transition-state theory on optB88-vdW//r2SCAN+rVV10 predicts that the reaction O-H* + MoCl5 → O-MoCl4* + HCl at a full inhibitor layer of pivalic acid (bound by tBuCOOH + OH* → C5H9O2* + H2O; 3.6 per nm²) on amorphous Al2O3 with 7.2 OH per nm² (1.11 nm² cell, gas at 10 Pa) (remark: not checked against measurements; from a constrained structure, not a true saddle; one patch of a glass that a learned potential made; the slab has a lower form; with estimated vibrations) has a log10 of the rate constant of the reaction from the adsorbed state in s⁻¹ (400 °C) of -23.7.
B2GP-PLYP-D3(BJ)//ωB97X-D3(BJ) predicts that the gas-phase DEA reaction SiClBrI + e⁻ → SiClBr⁻ + I (remark: not checked against measurements) has a thermochemical threshold energy at 0 K of 0.17 eV.
r2SCAN+rVV10 predicts that the reaction SiH4(g) + H* → SiH3* + H2(g) (exchange with a surface group; the molecule's H atom bonds to the surface group's H atom, and the rest of the molecule stays on the surface) at a surface N atom on AlN (000-1) face covered with adsorbed hydrogen (H adatoms at 0.75 per surface atom, 1.00 nm² cell) (remark: not checked against measurements) has an activation barrier (from the adsorbed state) of 0.71 eV, a transition-state energy (relative to the separated reactants) of 0.35 eV, a reverse barrier (from the adsorbed products) of 0.75 eV and an overall barrier (largest rise from any state to a later one, desorption included) of 0.71 eV.
DD-RSH-CAM gives a potassium dopant on a silicon site in beta-Si<sub>3</sub>N<sub>4</sub> (remark: a further charge may be stable) a highest stable charge of -1 e and a lowest stable charge of -3 e.